Calculated properties

β-GaS (P63/mmc)
functional: HSE06+D3(BJ)
theoretical bandgap energy: 2.42 eV
experiment: band gap = 2.4 eV (approximate)

ordered CaSe₀.₂₅Te₀.₇₅ (Cmmm), uniaxial [010] strain of +1.5%
functional: r²SCAN+SOC
theoretical smallest valence-to-conduction band gap at the same k-point: 1.733 eV

ordered Ag₂AuTa₀.₅Nb₀.₅Se₂S₂ (Pmm2)
functional: r²SCAN
static ε_r: 5.9

TaNb2Cr2Mo (Cmmm)
functional: CHGNet 0.3.0 (machine-learned potential)
mean atomic volume: 15.8 Å^3/atom

Ca2MgH6 (P-3m1)
functional: r²SCAN
heat of formation: -0.50 eV/atom

Mg2Hg3S4Se (R3m)
functional: HSE
D_calc: 5.629 g/cm3
⟨d_NN⟩: 2.520 Å
cell length a: 4.158 Å
c-axis lattice parameter: 50.68 Å
average nearest-neighbor distance at the 4-coordinate Hg site: 2.575 Å

WHf₃S₈ (P6̄m2)
functional: rVV10
lowest Γ-point phonon frequency excluding acoustic modes (imaginary reported as negative): 12.24 cm-1

SrGeNb₂O₈ (C2/m)
functional: mBEEF
theoretical smallest valence-to-conduction band gap at the same k-point: 4.653 eV

BaZnGa (P4/nmm)
functional: GGA-PBEsol
D_calc: 5.793 g/cm3
⟨d_NN⟩: 2.876 Å
cell length a: 4.508 Å
c-axis lattice parameter: 7.686 Å
average nearest-neighbor distance at the 4-coordinate Zn site: 2.637 Å

In₄NAs₃ (Amm2)
functional: r²SCAN
D(E) averaged from about 0.2 eV below to about 0.2 eV above E_F: 0.125 states/eV per atom

BaHfAs₂O₈ (C2/m), at a pressure of 8 GPa
functional: r²SCAN
cell length a: 7.840 Å
b-axis lattice constant: 5.517 Å
c-axis lattice parameter: 7.668 Å
D_calc: 5.993 g/cm3
⟨d_NN⟩: 1.784 Å
d_max from O to its first coordination shell: 1.690 Å

MgTa₂Se₆ (Imm2)
functional: MACE-MPA-0 (machine-learned potential)
lowest Γ-point phonon frequency excluding acoustic modes (imaginary reported as negative): 28.75 cm-1

ZnAl₃ (I4/mmm)
functional: HSE
D(E) averaged from about 0.2 eV below to about 0.2 eV above E_F: 0.324 states/eV per atom
mean Fermi speed: 16.22 10⁵ m/s

CaMg₂BiAs (P3m1)
functional: r²SCAN
hole effective mass (harmonic mean over directions): 0.227 m_0
Voigt–Reuss–Hill shear modulus: 31.54 GPa
Young's modulus E in the Hill approximation: 77.03 GPa
second-order elastic constant C11: 89.61 GPa
second-order elastic constant C12: 31.67 GPa

Mg₃Zn₃S₄Se₂ (P4mm)
functional: HSE
theoretical smallest valence-to-conduction band gap at the same k-point: 1.818 eV

Co₂ZnSn (Fm3̄m), +2.4% isotropic strain within the (110) plane
functional: r²SCAN
remark: without LO-TO splitting
top zone-centre optical mode: 231 cm-1